Simulation summary

We ran ωB97X-D3(BJ) on the gas-phase silylation MoI4 + Si2H6 → Mo(SiH3)I3 + SiH3I and found that its Mo–I bond distance (reacting bond, first reactant) is 2.53 angstrom, its Mayer bond order of the first reactant's reacting molybdenum–iodine bond is 1.28, its Hirshfeld stockholder charge of the first reactant's molybdenum atom is 0.34 e, its d(Si–Si) of the reacting bond in the second reactant is 2.33 angstrom, its order of the reacting silicon-silicon bond in the second reactant from Mayer analysis is 0.95 and its second reactant's Hirshfeld charge on the reaction-site silicon atom is 0.2 e.

We ran ωB97X-D3(BJ) on the transition state for gas-phase ligand exchange between MoI4 and SiCl4 to give MoClI3 and SiCl3I (triplet path) and found that its Mo-I distance (breaking bond) is 2.62 angstrom, its Mo–I Mayer BO (bond being broken) is 0.89, its Si-Cl distance (breaking bond) is 2.28 angstrom, its Si–Cl Mayer BO (bond being broken) is 0.74, its Mo···Cl separation in the nascent bond is 2.51 angstrom and its Mayer bond order of the forming Mo-Cl bond is 0.56.

When the transition state of the gas-phase ligand exchange MoO2I2 + Al(N(CH3)2)3 → MoO2(N(CH3)2)I + Al(N(CH3)2)2I (singlet path, step 1 of 2) is calculated with ωB97X-D3(BJ), the Mo-I bond length (bond that breaks during the reaction) is 2.67 angstrom, the Mayer bond order of the Mo–I bond broken in the reaction is 1.06, the Al-N bond length (bond that breaks during the reaction) is 1.89 angstrom, the Mayer bond order of the Al–N bond broken in the reaction is 0.71, the molybdenum–nitrogen distance for the bond that the reaction forms is 2.28 angstrom and the MBO of the Mo–N bond that forms in the reaction is 0.49.

When the reaction of MoOClI3 with HI to form MoOI4 and HCl in the gas phase is calculated with ωB97X-D3(BJ), the Mo–I internuclear separation for the new bond in the first-listed product is 2.62 angstrom, the Mo-I Mayer BO (bond formed, product 1) is 1.18, the Hirshfeld charge of Mo in the first product is 0.60 e, the newly formed H–Cl bond distance in product 2 is 1.28 angstrom and the Mayer bond order of the second product's new hydrogen–chlorine bond is 0.99.